A neutral palladium vacancy defect (v(Pd)) in intermetallic Mg2RhPd [Fm-3m] (Pd-rich) was studied in r2SCAN meta-GGA (remark: ends as Rh on Pd's site beside a vacancy of Rh), where its change in net magnetic moment equals 0.0 μB. BiScS3 (bismuth scandium sulfide) [R3c] was studied in HSE06 + spin-orbit coupling, where its intrinsic Seebeck coefficient along the a axis at 900 K equals 279 uV/K and its Seebeck coefficient Sc of the undoped material at 900 K equals -168 uV/K. intermetallic IrAl2 [Pnma] was studied in r2SCAN meta-GGA, where its electric field gradient (EFG) Vzz at iridium nuclei equals -24.8 ×10²¹ V/m², its quadrupole asymmetry parameter for iridium equals 0.10, its Ir quadrupolar coupling magnitude equals 490 MHz and its Ir NQR frequency ν_NQR (highest line) equals 245 MHz. Within HSE06 hybrid DFT, an oxygen vacancy defect (v(O)) in O-Y glass (40 at.% Y, balance O) (remark: this method missed its lab check; a learned potential made the glass) is found to have a spread (1σ) across sites of the vertical defect level above Ev for charge -1 to 0 of 0.39 eV. Niobium substituting for titanium (Nb(Ti)) in K2TiO3 (potassium metatitanate) [Cmcm] (defect formation energy minimized over growth conditions) was studied in r2SCAN with HSE06 band edges (remark: further charges may be stable), where its formation energy for EF in the middle of the band gap equals -0.92 eV. Within r2SCAN + spin-orbit coupling, negative charge carriers (e⁻) in 10H-silicon carbide [P3m1] is found to have a 300 K Seebeck coefficient when doped to 1e+18 carriers per cubic centimeter of -507 uV/K, a 300 K Seebeck coefficient when doped to 1e+19 carriers per cubic centimeter of -311 uV/K, a 300 K Seebeck coefficient when doped to 1e+20 carriers per cubic centimeter of -130 uV/K and a 300 K Seebeck coefficient when doped to 1e+21 carriers per cubic centimeter of -27 uV/K. HfP2S6 [R3] was studied in r2SCAN+rVV10 and r2SCAN, where its polaronic electron mass equals 1.9 m0. Within r2SCAN+rVV10, Cr(110) on SiO2(111) (α-cristobalite structure) (remark: this method failed a lab check: a work of adhesion's change between two substrates) is found to have a W_sep of 0.82 J/m^2, a work of adhesion (lesser of the work of separation and twice the metal surface energy) of 0.82 J/m^2 and a wetting angle θ of 138 degrees. Germanium substituting for boron (Ge(B)) in B10 O21 Pb6 [P-1] (Wyckoff position 2i (0.44, 0.57, 0.8), at the chemical potential limit that most favours the defect) was studied in r2SCAN with HSE06 band edges, where its formation energy for EF in the middle of the band gap equals 0.96 eV. Within r2SCAN shifted to the HSE06 gap, F1 N3 Sr1 [P21/m] is found to have an Abbe number of 34. Within r2SCAN+rVV10 with HSE06 band edges, Fd-3m Si(111) on C2/m MgMoO4(110) (remark: this method missed its lab check) is found to have a conduction band discontinuity ΔEc (positive if higher in the film) of 0.01 eV. Within r2SCAN with HSE06 band edges, Nb on Sn's site in SnNb2O6 [C2/c] (in the growth that favours it most) (remark: further charges may be stable) is found to have an E_f(q = +3, EF = E_VBM) of -2.18 eV, an E_f(q = +2, EF = E_VBM) of -0.83 eV and an E_f(q = +1, EF = E_VBM) of 0.93 eV. HfTa2Te6 (hafnium tantalum telluride) [C2/m] was studied in r2SCAN+rVV10, where its second-order elastic constant C23 equals 12.5 GPa. A germanium self-interstitial (Ge(i)) in SrCa3Ge2 (strontium calcium germanide) [Pmc21] was studied in HSE06 hybrid DFT, where its (+/2+) CTL above the VBM equals 0.07 eV, its (+/2+) CTL below the CBM equals 0.75 eV, its (0/+) CTL above the VBM equals 0.38 eV and its donor ionization energy (0/+) equals 0.43 eV. Fluorine substituting for oxygen (F(O)) in B1 La3 N2 O3 [Pnma] (Wyckoff 4c, x = 0.47, y = 0.25, z = 0.11, in the chemical potential limit that most favors the defect) was studied in r2SCAN with HSE06 band edges (remark: further charges may be stable), where its E_f(q = 0, EF = E_VBM) equals 0.16 eV. Within HSE06 hybrid DFT, Ba4Pd3NbO12 (barium palladium niobium oxide) [R-3m] is found to have a size of the largest magnetic moment inside any palladium atomic sphere of 0.51 μB and a size of the largest magnetic moment inside any oxygen atomic sphere of 0.10 μB.